{"formula": "PF2O* → PF2* + O* on Ru(0001)", "xc": "harmonic transition-state theory on RPBE//rev-vdW-DF2", "log10 of the forward rate constant in s⁻¹ (200 °C)": 0.3, "log10 of the forward rate constant in s⁻¹ (300 °C)": 2.5, "log10 of the forward rate constant in s⁻¹ (400 °C)": 4.0, "log10 of the backward rate constant in s⁻¹ (300 °C, per site at unit coverages)": 0.3}